Hf$_{2}$GaC in P6$_{3}$/mmc
functional: DFT (r2SCAN)
magnetic moment: 0.0 μB per atom

NiPdO$_{2}$ in R$\bar{3}$m
functional: DFT (r2SCAN)
remark: the magnetic order is undecided
maximum local moment m$_{max}$: 1.03 Bohr magnetons
saturation magnetisation μ_0M_s: 0.28 T
abs(P(E$_{F}$)): 74 %
lowest energy among non-FM spin configurations, referenced to FM: 2 meV per magnetic atom

KMo$_{2}$O$_{4}$ in P$\bar{1}$
functional: hybrid DFT (HSE06)
calculated band-gap energy: 0.7 eV

Sc$_{2}$Be$_{4}$C$_{5}$ in P$\bar{3}$m1, non-spin-polarized
functional: DFT (r2SCAN)
calculated E$_{g}$ (direct): 1.67 eV

zinc-blende beryllium sulfide in F$\bar{4}$3m
functional: Boltzmann equation in r²SCAN
fractional contribution of intermode tunnelling to κ$_{ph}$ at room temperature from the phonon Boltzmann equation in r2SCAN: 0.50 %
ratio of maximum to minimum directional lattice thermal conductivity at room temperature from the Boltzmann transport equation with the r2SCAN functional: 1.00
smallest principal value of the lattice thermal conductivity tensor at room temperature from the Boltzmann transport equation with r²SCAN: 149.90 W m⁻¹ K⁻¹
average phonon linewidth-to-frequency ratio at room temperature from the Boltzmann transport equation with r2SCAN: 0.31 %
isotropic average of the lattice thermal conductivity tensor at room temperature (Boltzmann transport, r2SCAN meta-GGA): 149.90 W m⁻¹ K⁻¹
average lattice thermal conductivity at room temperature for a grain size of 20 nm (r2SCAN): 21.4 W m⁻¹ K⁻¹

Ga8Sn3Te17 in Pm
functional: r²SCAN+rVV10
magnetic moment: 0.0 μB per atom

LiPd$_{3}$H$_{4}$ in Pm$\bar{3}$m, (100) facet
functional: DFT (r2SCAN)
γ$_{surf}$: 0.9 J/m2

Ti7SiO16 in R32
functional: r²SCANh
ion-clamped dielectric constant: 6.28
frequency of the lowest-lying optic mode at the zone centre: 78 1/cm
highest phonon frequency at Γ with the non-analytical term correction: 832 1/cm

CdInPS in P3m1
functional: hybrid DFT (HSE06)
calculated band-gap energy: 1.6 eV

TlPbF$_{3}$ in R3m
functional: HSE06 with spin-orbit coupling
calculated band-gap energy: 4.2 eV

Mo$_{3}$Al$_{2}$Si$_{4}$ in C222
functional: DFT (r2SCAN)
modulus of elasticity in shear: 146 GPa
E: 352 GPa

PdSnS4 in R-3m
functional: r²SCAN+rVV10
bulk modulus B$_{0}$: 42 GPa

orthorhombic rhenium dioxide
functional: DFT-PBEsol
calculated density: 11.73 g/cm^3
energy relative to the most stable decomposition products: -38 meV atom⁻¹
total DOS at the Fermi energy: 0.31 per eV per atom
measured: density 11.4 g/cm³ (orthorhombic, 298 K)

Sr$_{7}$Bi$_{2}$F$_{10}$ in I4/mmm
functional: DFT (r2SCAN)
magnetic moment: 0.0 μB per atom

CaAs2O6 in P-31m
functional: DFT (r2SCAN)
mean linear thermal expansion coefficient at room temperature within the full quasi-harmonic approximation (r2SCAN): 6.2 10⁻⁶/K
degree of cancellation of the positive thermal expansivity contribution by negative-γ phonon modes at room temperature (r2SCAN meta-GGA): 2 %
phonon thermal conductivity divided by linear expansion coefficient at room temperature from r2SCAN: 2.84 MW/m

Lu$_{2}$ZrO$_{5}$ in Cmc2$_{1}$
functional: r²SCAN, quasi-harmonic to first order
α$_{c}$ (300 K, r²SCAN): 5.2 10⁻⁶/K